Computed values

trigonal Cd3ZnSTe3 (P3m1, No. 156) by HISS+SOC → calculated band-gap energy 1.19 eV